r²SCAN+rVV10 run on Fr2KYCl6 [Fm-3m, cubic] finished: volumetric mass density = 3.81 g/cm^3, decomposition energy (negative if stable) = -7 meV/atom